Compound, Space group, Case, Method, Theoretical E_gap [eV]
Ni5Pt3CoFe3, "Pmm2, no. 25", +3% biaxial strain in the (001) plane, r²SCAN, 0.00